Ca3CdF8 (Pm-3m, #221); WC; ΔH_mix relative to CaF2 (Fm-3m) and CdF2 (Fm-3m) 1.863 meV/atom
CaCd3F8 (Pm-3m); PET-OMAD-S (machine-learned potential); ΔH_mix relative to CaF2 (Fm-3m) and CdF2 (Fm-3m) 0.845 meV/atom